Calculated properties

We ran DFT-PBEsol on BaY3 (P4/mmm) and found that its DOS within ~0.2 eV of E_F is 1.663 states/eV per atom, its ⟨v_F⟩ is 2.630 10⁵ m/s, its ħω_p (directional average) is 3.583 eV, its Drude plasma frequency for light polarized in the basal plane is 4.001 eV, its bare c-axis plasma frequency ω_p,c is 2.548 eV and its ρ × λ (directional average) is 12.95 10⁻¹⁶ Ω m².
When RhSrGe3 (I4mm) (at 5 GPa) is calculated with HSE12, the DOS within ~0.2 eV of E_F is 0.249 states/eV per atom.
We ran HSEsol+SOC on HfAlSe (P4/nmm) (on the lattice of HfGaSe) and found that its DOS within ~0.2 eV of E_F is 0.249 states/eV per atom.
When ZnCoRhTa (I-4m2) (at 20 GPa) is calculated with DFT-HSE06, the DOS within ~0.2 eV of E_F is 0.241 states/eV per atom and the ⟨v_F⟩ is 7.337 10⁵ m/s.
We ran DFT (LDA) on Pt8Co (I4/mmm) ((001) in-plane biaxial strain of +1.5%, no out-of-plane cell relaxation) and found that its DOS within ~0.2 eV of E_F is 1.536 states/eV per atom, its spin polarization near the Fermi level is -36.22 % and its max. atomic spin moment m_s is 2.100 μ_B.
We ran DFT-r2SCAN on Cu4AuZr (F-43m) (-0.8% equibiaxial strain in (111)) and found that its DOS within ~0.2 eV of E_F is 0.526 states/eV per atom, its strain energy is 1.708 meV per atom and its average of the two in-plane principal stresses (tension taken as positive) is -2.504 GPa.
We ran DFT-PBEsol on InZnZr2 (Pmmm) and found that its DOS within ~0.2 eV of E_F is 0.717 states/eV per atom, its ⟨v_F⟩ is 3.716 10⁵ m/s, its Hill shear modulus is 45.52 GPa, its Young's modulus E in the Hill approximation is 119.7 GPa, its ħω_p (directional average) is 4.157 eV and its ρ × λ (directional average) is 13.06 10⁻¹⁶ Ω m².
We ran DFT-PBEsol on β-MoB (Cmcm) (+1.2% biaxial strain in the (100) plane) and found that its DOS within ~0.2 eV of E_F is 0.454 states/eV per atom, its ⟨v_F⟩ is 5.876 10⁵ m/s, its strain energy is 5.634 meV per atom and its average of the two in-plane principal stresses (tension taken as positive) is 7.230 GPa.
We ran DFT-r2SCAN on ordered Ni2Ge0.5Si0.5 (P4mm) and found that its DOS within ~0.2 eV of E_F is 0.234 states/eV per atom, its ħω_p (directional average) is 3.172 eV, its Drude plasma frequency for light polarized in the basal plane is 3.284 eV, its bare c-axis plasma frequency ω_p,c is 2.936 eV, its ρ × λ (directional average) is 26.29 10⁻¹⁶ Ω m² and its ρλ figure of merit for basal-plane transport is 23.83 10⁻¹⁶ Ω m².
When NbZr3N4 (I4/mmm) is calculated with mBEEF, the DOS within ~0.2 eV of E_F is 0.385 states/eV per atom.
We ran DFT-r2SCAN on ZnLa2Si (Amm2) and found that its DOS within ~0.2 eV of E_F is 0.819 states/eV per atom, its ⟨v_F⟩ is 2.342 10⁵ m/s, its ħω_p (directional average) is 2.167 eV and its ρ × λ (directional average) is 33.66 10⁻¹⁶ Ω m².
We ran rMS-RPBEl on AlIn4NSb4 (R3m) and found that its DOS within ~0.2 eV of E_F is 0.158 states/eV per atom.